Task: estimate the PBE0 result for triclinic Y$_{5}$In$_{3}$O$_{12}$ (space group P1) (remark: doubtful: it includes the strain energy of another functional's geometry).
Answer: alloy formation enthalpy from the Pbcn parent compounds In$_{2}$O$_{3}$ and Y$_{2}$O$_{3}$ 1.313 meV per atom